| Crystal | Case | Theory | Remark | Result |
|---|---|---|---|---|
| splitting of CH2C(C)CHCHC* into CHCHC* and CH2CC* on the scandium/silicon-terminated (010) face of ScSi (c the shortest axis, b the longest) | - | r2SCAN+rVV10//rev-vdW-DF2 | not checked against measurements | reaction energy (each species adsorbed separately) 0.36 eV |
| AlH3 + CuI → AlH3I + Cu reaction with all species adsorbed on Al-terminated θ-CuAl2(001) | - | r2SCAN+rVV10//rev-vdW-DF2 | this method puts whole depositions too far uphill; the surface itself rearranges | reaction energy (each species adsorbed separately) -0.09 eV |
| dissociation of adsorbed SiCH3 into adsorbed CH3 and an adsorbed Si atom on Si-terminated TaSi2(10-12) | - | rev-vdW-DF2 | not checked against measurements | reaction energy (each species adsorbed separately) 0.25 eV |
| a-TiO2 (4.1 OH/nm²) | reaction O-H* + MoO2Cl2 → O-MoO2Cl* + HCl at a full inhibitor layer of butylphosphonic acid (bound by BuPO3H2 + OH* → PC4H10O3* + H2O; 3.4 per nm²), 1.46 nm² surface unit cell | rev-vdW-DF2//r2SCAN+rVV10 | not checked against measurements; one patch of a glass that a learned potential made; the separated products may be too high | reaction energy (from the separated reactants to the separated products) 1.96 eV |
| elementary step CH2C* + * → CHC* + H* on NbSi2(10-12) with Si termination | - | r2SCAN+rVV10//rev-vdW-DF2 | not checked against measurements | reaction energy (each species adsorbed separately) -0.25 eV |
| the reaction BH2OC(CF3)(CHC(CF3)(O))* → BHOC(CF3)(CHC(CF3)(O))* + H* on Rh(211) | - | rev-vdW-DF2 | not checked against measurements | reaction energy (each species adsorbed separately) -0.32 eV |
| CHCHCC* → C2H2* + C2* on Mo(321) | - | r2SCAN+rVV10//rev-vdW-DF2 | not checked against measurements | reaction energy (each species adsorbed separately) -0.71 eV |
| organosilicate glass (SiCOH) with CH2 as a quarter of its bridges (modelled as Si32C16O48H32) | reaction Si-O + HCl → Si-Cl + H-O of one molecule with one Si-O bond, at one 1.62 Å bond picked as typical, with the attacked Si bonded to 3 O and 1 C, and the leaving O to 2 Si at an angle of 142° to the bond | PBE0-D3(BJ) on r2SCAN+rVV10 geometries | the same calculation in r2SCAN+rVV10 missed its lab check on reaction energies; the glass is a bond-switching model; the attacked bond doesn't fully break | reaction energy (from the free gas and the empty glass, negative if favourable) 1.45 eV |
| decomposition of chemisorbed or physisorbed Hf(NH2)I2 to surface-bound Hf(NH)I2 and H on Hf/N-terminated HfN(100) | - | optB88-vdW//rev-vdW-DF2 | this method puts whole depositions too far uphill; the program warned about an electronic state | reaction energy (each species adsorbed separately) -0.45 eV |
| bare CoSi2(111), ending in a Si-Co-Si trilayer | etch step NF3(g) → F (on 1 Si) + NF2 (near the surface, with no covalent bond to it) (NF3 breaking its N-F bond), 1.10 nm² cell | RPBE//r2SCAN+rVV10 | not checked against measurements; the path was followed in a higher electronic state | reaction energy (from the separated reactants to the product) -1.76 eV |
| formation of SiH3* and HBr* from SiH4* and Br* on the silicon-terminated TiSi(210) surface (indexed with b < c < a) | - | rev-vdW-DF2 | not checked against measurements | reaction energy (each species adsorbed separately) 1.20 eV |
| the reaction SiCl3CH2CHCH2* → SiCl2CH2CHCH2* + Cl* on Si-terminated PtSi(011) (axes b < a < c) | - | RPBE//rev-vdW-DF2 | not checked against measurements | reaction energy (each species adsorbed separately) -0.64 eV |
| bare amorphous HfO2 | etch step SF4(g) → 2 F (each on 1 Hf) + SF2 (on 1 O) (SF4 breaking its S-F bond), 1.19 nm² cell | r2SCAN+rVV10 | not checked against measurements; one patch of a glass that a learned potential made | reaction energy (from the separated reactants to the product) -3.60 eV |
| methylated amorphous SiO2 with 2.8 Si-CH3/nm² and 1.4 OH/nm² (model of SiOCH) | reaction O-H* + Si3H8 → O-SiH2(SiH3)* + SiH4, 1.45 nm² surface unit cell | ωB97M-V//r2SCAN+rVV10 | not checked against measurements; one patch of a glass that a learned potential made; the slab may have a lower form | reaction energy (from the separated reactants to the adsorbed products) -1.39 eV; reaction energy (from the separated reactants to the separated products) -1.22 eV; desorption energy of the gaseous product 0.17 eV |
| Si3H8* + I* -> SiH3SiH2SiH2* + HI* step on the Si-terminated Mo3Si(110) slab | - | RPBE//rev-vdW-DF2 | not checked against measurements; an adsorbate has partly split | reaction energy (each species adsorbed separately) 0.84 eV |
| CCCH2CHO* → CH2CHO* + C2* on W(110) | - | r2SCAN+rVV10//rev-vdW-DF2 | not checked against measurements | reaction energy (each species adsorbed separately) -0.55 eV |
| Al(CH3CH(CH2)CH3)F* and F* formation from Al(CH3CH(CH2)CH3)F2* on the RhAl(110) surface terminated by aluminum and rhodium | - | optB88-vdW//rev-vdW-DF2 | this method puts whole depositions too far uphill | reaction energy (each species adsorbed separately) 0.66 eV |
| TaNCl2(ads) → TaNCl(ads) + Cl(ads) on ε-TaN(10-11) (N termination) | - | optB88-vdW//rev-vdW-DF2 | this method puts whole depositions too far uphill | reaction energy (each species adsorbed separately) -0.06 eV |
| the reaction CH2C(N)CHO* → CH2C(N)CO* + H* on Cu(111) | - | optB88-vdW//rev-vdW-DF2 | not checked against measurements | reaction energy (each species adsorbed separately) 0.95 eV |
| CH2C* → CHC* + H* on Ir(111) precovered with 3.9 I/nm² | 1.03 nm² surface supercell | optB88-vdW//rev-vdW-DF2 | not checked against measurements | reaction energy (each species adsorbed separately) 0.93 eV |
| surface step NH3* + Cl* → NH2* + HCl* on the (111) face of nickel | - | RPBE//rev-vdW-DF2 | not checked against measurements | reaction energy (each species adsorbed separately) 1.63 eV |
| bilayer-stepped 4H-SiC(000-1), otherwise H-saturated | reaction Br* + H* → HBr(g) (recombinative desorption) at an atom of a step's edge and the lower terrace's nearest (Si-Br and C-H), surface cell area 2.62 nm² | r2SCAN+rVV10 | not checked against measurements; other bonds change too | reaction energy (to the separated products) 4.56 eV; reaction energy (to the adsorbed products, before desorption) 3.79 eV; desorption energy of the gaseous product 0.77 eV |
| elementary step CH2CHCH2* + * → CH2CCH2* + H* on NiSi2(111) with Si termination | - | r2SCAN+rVV10//rev-vdW-DF2 | not checked against measurements | reaction energy (each species adsorbed separately) 0.05 eV |
| elementary step CH2C* → CH2* + C* on IrAl(110) with mixed Al/Ir termination | - | r2SCAN+rVV10//rev-vdW-DF2 | not checked against measurements | reaction energy (each species adsorbed separately) 1.03 eV |
| amorphous Si3N4 surface with 4.3 NH2 nm⁻² and 4.3 NH nm⁻² | reaction N-H* + TaCl5 → N-TaCl4* + HCl, 1.16 nm² surface unit cell | r2SCAN+rVV10 | not checked against measurements; its edge-sharing tetrahedra may be unusually reactive; one patch of a glass that a learned potential made; the slab has a lower form | reaction energy (from the separated reactants to the separated products) -0.70 eV |
| the reaction CH3NHCH* → CH3NHC* + H* on Ru(10-11) | - | RPBE//rev-vdW-DF2 | not checked against measurements | reaction energy (each species adsorbed separately) -0.58 eV |
| clean Co(0001) surface | reaction HfCl4 → HfCl3* + Cl* at a full inhibitor layer of ethanol (bound by EtOH → C2H5O* + ½ H2; 5.4 per nm²), 1.47 nm² surface unit cell | r2SCAN+rVV10 | not checked against measurements; the inhibitors move aside, over an unknown barrier | reaction energy (from the separated reactants to the adsorbed products) -0.91 eV |
| clean (100) surface of TiN | reaction Ru(dmbd)(CO)3 → Ru(CO)3* + dmbd* (Ru(dmbd)(CO)3 = tricarbonyl(2,3-dimethylbutadiene)ruthenium) at a full inhibitor layer of ethanol (bound by EtOH → C2H5O* + ½ H2; 6.7 per nm²), less one molecule per cell,, 1.78 nm² surface unit cell | optB88-vdW//r2SCAN+rVV10 | not checked against measurements | reaction energy (from the separated reactants to the adsorbed products) 1.23 eV |
| porous methylated silica glass (SiCOH) containing two CH3 groups per three Si (modeled by Si27C18O45H54) | reaction Si-O + HBr → Si-Br + H-O of one molecule with one Si-O bond, a single typical 1.62 Å bond between the attacked Si (bound to 3 O, 1 C) and the leaving O (bound to 2 Si, bond angle 141°) | rev-vdW-DF2 on r2SCAN+rVV10 geometries | the same calculation in r2SCAN+rVV10 missed its lab check on reaction energies; the glass is a bond-switching model | reaction energy (from the free gas and the empty glass, negative if favourable) 0.40 eV |
| otherwise clean Si(001)-2×1, with one P atom in the nearest like top site that isn't bonded to the site | reaction GeH3* → GeH2* + H* (decomposition of an adsorbed fragment; the group's H moves to a surface Si atom that is three or more bonds from its site, and its Ge atom bonds to a surface P atom that is two bonds from its site) at the two atoms of one dimer (Si-GeH3 and Si-H), 2.36 nm² cell | HSE06-D3(BJ)//r2SCAN+rVV10 | not checked against measurements; a bare dimer is flat rather than buckled in some state; its electronic state is in doubt | reaction energy -0.21 eV; reaction energy (to the product, at the best site found) -0.97 eV |
| reaction Al(CH3CH(CH2)CH3)(iPr-amd)* → Al(CH3CH(CH2)CH3)* + iPr-amd* on Al/Ni-terminated NiAl(110) | iPr-amd: N,N'-diisopropylacetamidinate | optB88-vdW//rev-vdW-DF2 | this method puts whole depositions too far uphill | reaction energy (each species adsorbed separately) 0.53 eV |
| the reaction Ti(cyclo[CCHCHCHCH])Cl3* → TiCl3* + cyclo[CCHCHCHCH]* on Al-terminated Al3Ti(110) | - | RPBE//rev-vdW-DF2 | this method puts whole depositions too far uphill | reaction energy (each species adsorbed separately) 0.43 eV |